First-principles data

Crystal, Symmetry, Case, Functional, Result
NbSe2, P63/mmc, "2D form, 3 layers", PBE+D3(BJ), cleavage energy 0.67 J/m2
ordered Hf0.2Zr0.8N, R-3m, "Hf_Zr× (site 1 of 2), 30-atom cell", PBE, mean outward shift of the defect site's first shell of neighbours -0.037 Å; largest shift of a host atom 0.039 Å